Within BEEF-vdW on rev-vdW-DF2 geometries, an ordered monolayer of the alcohol C8H18O (R-OH → RO* + H*, R = octyl, H* on a surface anion) on unmodified MgO (100) surface (molecules packed at 4.55 per nm², 2 to a cell) (remark: not checked against measurements; protons moved, so the layer isn't quite the equation's product) is found to have a grafting energy per molecule from the vapour onto the ungrafted surface (favourable when negative) of -1.04 eV. A surface Al atom (bonded to 4 O, and to Cl of the adsorbate; 1.0 Å below the adsorbate-free surface's top heavy atom) beside intact adsorbed ZrCl4 on clean amorphous Al₂O₃ (adsorbate coverage of 0.90 per nm²) was studied in HSE06 ΔSCF on r2SCAN+rVV10 geometries (remark: its lab check passed, but had no case like this; one small patch, and a learned potential made the glass; at best metastable, as a reacted form is lower), where its binding energy offset of the aluminum 2p3/2 photoemission peak from the substrate's own peak equals 0.56 eV. gaseous PO2(OH) (name: hydroxodioxophosphorus) was studied in G0W0@ωB97X-D3(BJ)//ωB97X-D3(BJ), where its BE of occupied level 7 (levels counted from the highest, degeneracies grouped) equals 16.6 eV and its BE of occupied level 8 (levels counted from the highest, degeneracies grouped) equals 17.8 eV. Within DFT-r2SCAN, the beryllium–iron complex (Be(Ga)–Fe(Ga)) in beta-Ga₂O₃ (charge 0, at a 6-fold site of Ga and a 4-fold site of Ga, C1 symmetry, local vibrational mode: the 2nd highest of 2) (remark: may lie within the host's longitudinal optical band) is found to have a fraction of the mode's kinetic energy localized on the defect's Be atom of 0.50, a mode kinetic energy fraction on O at 1.58 Å from the defect Be atom (higher value of 2 such neighbors) of 0.08, a fraction of the mode's kinetic energy on an O atom 1.58 Å from the defect's Be (smaller fraction of 2 such atoms) of 0.07 and a fractional contribution to the kinetic energy of the mode from one oxygen atom located 1.63 Å from the defect beryllium of 0.07.